Computed values

Fe2Co2Ni (space group I4mm), (110) surface, 5.2 Å film | EAM (force field) | surface formation energy: 1.84 J/m^2
Ba2La2O12W2Zn (space group R-3, rhombohedral), W_{i}^0 defect, 38-atom cell, chemical potentials of the pure elements | HSE06 hybrid DFT (remark: doubtful: it includes the strain energy of another functional's geometry) | ΔE_f: 5.35 eV
Al4As7Ga4P (space group R3, rhombohedral), Ge_{Al} defect (site 2 of 2), on 1 of 8 sublattice sites | r2SCAN meta-GGA | calculated occupied-unoccupied gap: 0.000 eV
A15 SnV3 | AM05 | N(E) within ~0.4 eV of E_F: 1.385 states/eV per atom